Simulation summary

C₅H₉N₅S (P2₁/c) / HSE / calculated band-gap energy 4.46 eV
Sc₂FeCu (P4/mmm) / r²SCAN / calculated band-gap energy 0.00 eV
Rb₄La₃PuSe₈ (R-3m) / r2SCAN+rVV10 / calculated band-gap energy 0.96 eV
Sr₂SnBi₄ (P-4m2) / r2SCAN+rVV10 / calculated band-gap energy 0.00 eV
NbVMo₁₄ (Cmmm) / r²SCAN / calculated band-gap energy 0.00 eV
FrLiCdSe₂ (I-4m2) / HSE / calculated band-gap energy 2.46 eV
Ba₂Cu₂O₅ (Pbam) / HSE / calculated band-gap energy 0.00 eV
Cs₂AuHgCl (P4/nmm) / r2SCAN+rVV10 / calculated band-gap energy 0.40 eV
Ba₂ScGeO₆ (Fm-3m) / HSE / calculated band-gap energy 0.00 eV
LaVN₂ (C2) / HSE / calculated band-gap energy 0.00 eV
Ca₃Rh₂(SeO₃)₆ (R-3c) / HSE / calculated band-gap energy 3.63 eV
NiAmAtO₆ (P312) / HSE / calculated band-gap energy 0.39 eV
Mg₄PdPt (C2/m) / r²SCAN / calculated band-gap energy 0.00 eV
CsDyGeI₆ (P312) / r2SCAN+rVV10 (remark: 4f levels left out) / calculated band-gap energy 3.30 eV
Na₄Ce₃PuS₈ (R-3m) / HSE / calculated band-gap energy 2.78 eV
Ba₂Ag₂US₅ (C2/m) / HSE / calculated band-gap energy 1.97 eV